Compound; Symmetry; Case; Method; Remark; Result
NiFeO3; R3; -; r²SCAN+U; -; "mean phonon frequency ⟨ω⟩ for Ni atoms 225 cm⁻¹; mean phonon frequency ⟨ω⟩ for Fe atoms 290 cm⁻¹; mean phonon frequency ⟨ω⟩ for O atoms 438 cm⁻¹"
Sr2SnS3F2; Pnma; at 600 K; DFT (r2SCAN); -; "cubic anharmonic force as a percentage of the harmonic force at classical thermal displacements 28; percentage contribution of four-phonon processes to the scattering of heat-carrying phonons 12; percentage contribution of tunneling to thermal conductivity 24"
MnAl2O4; Imma; at 300 K; r²SCAN+U; -; "frequency at 50% cumulative lattice thermal conductivity for 100 nm grains 127 cm⁻¹; frequency at 90% cumulative lattice thermal conductivity for 100 nm grains 378 cm⁻¹"
hexagonal SnCdYb; P-62m; -; DFT (r2SCAN); -; "Δa/a0 in percent at a ΔV/V0 of 1% 0.36; Δc/c0 in percent at a ΔV/V0 of 1% 0.28"
monoclinic AlCuTeS; Cc; -; DFT (r2SCAN); -; "mean on-site force constant Φii of Cu 60 N/m; mean on-site force constant Φii of Al 160 N/m; mean on-site force constant Φii of Te 143 N/m; mean on-site force constant Φii of S 153 N/m"
MgInAlF6; P312; -; DFT (r2SCAN); -; "hole Fröhlich polaron binding energy 298 meV; electron Fröhlich polaron binding energy 231 meV"
tetragonal Rb2CsSiF7; P4/mbm; -; DFT (r2SCAN); -; "1D u_rms(Cs) at 298 K 0.146 Å; 1D u_rms(Rb) at 298 K 0.134 Å; 1D u_rms(Si) at 298 K 0.107 Å; 1D u_rms(F) at 298 K 0.152 Å"
cubic Yb3KF10; -; 300 K; DFT (r2SCAN); -; "median mean free path of heat carriers 28 nm; median phonon group velocity (heat-carrying modes) 2.4 km/s; median phonon lifetime (heat-carrying modes) 9.7 ps"
orthorhombic InAsS3; Pnma; 300 K; r²SCAN+rVV10; -; "median mean free path of heat carriers 14 nm; median phonon group velocity (heat-carrying modes) 1.9 km/s; median phonon lifetime (heat-carrying modes) 7.3 ps"
ruarsite (RuAsS); -; -; HSE06 with spin–orbit coupling; -; "undoped thermopower at 900 K with ∇T along the direction of best electrical conduction -124 μV K⁻¹; intrinsic thermopower along the second most conductive direction at 900 K 250 μV K⁻¹; thermoelectric power of the undoped crystal along its least conducting principal axis at 900 K 701 μV K⁻¹"
trigonal Sn2K2Si2O7; P-3m1; 600 K; DFT (r2SCAN); -; "50% thermal conductivity accumulation frequency 63 cm⁻¹; 90% thermal conductivity accumulation frequency 254 cm⁻¹"
cubic HfRu2Si; Fm-3m; 600 K; DFT (r2SCAN); -; "frequency at 50% cumulative lattice thermal conductivity for 100 nm grains 124 cm⁻¹; frequency at 90% cumulative lattice thermal conductivity for 100 nm grains 221 cm⁻¹"
CaAu2F8; I422; holes; r²SCAN with spin–orbit coupling; -; "S (300 K, doping 1e+18 cm⁻³) 766 μV K⁻¹; S (300 K, doping 1e+19 cm⁻³) 568 μV K⁻¹; S (300 K, doping 1e+20 cm⁻³) 372 μV K⁻¹; S (300 K, doping 1e+21 cm⁻³) 190 μV K⁻¹"
triclinic Ti4GeSi7; P-1; -; DFT (PBEsol); -; "Tc with μ* = 0.10 0.00 K; Tc with μ* = 0.16 0.00 K"
monoclinic Pd2Ni2TiHf2As4; Pm; free carriers (electrons); r²SCAN with spin–orbit coupling; The undoped crystal's own electrons and holes change the coefficient by 10 μV/K or more up to 10²⁰ per cm³ at 300 K, up to 10²¹ at 600 K and up to 10²¹ at 900 K, and the second set's often at heavier doping and lower temperature too. Those values hang on the overlap, and on giving electrons and holes the same relaxation time. r2SCAN can close a real gap. HSE06 gives these bands no gap; "S (900 K, doping 1e+18 cm⁻³) -3 μV K⁻¹; S (900 K, doping 1e+19 cm⁻³) -4 μV K⁻¹; S (900 K, doping 1e+20 cm⁻³) -9 μV K⁻¹; S (900 K, doping 1e+21 cm⁻³) -53 μV K⁻¹"
MgTiN2; R-3m; electrons; HSE06 with spin–orbit coupling; -; "S (600 K, doping 1e+18 cm⁻³) -608 μV K⁻¹; S (600 K, doping 1e+19 cm⁻³) -411 μV K⁻¹; S (600 K, doping 1e+20 cm⁻³) -220 μV K⁻¹; S (600 K, doping 1e+21 cm⁻³) -75 μV K⁻¹"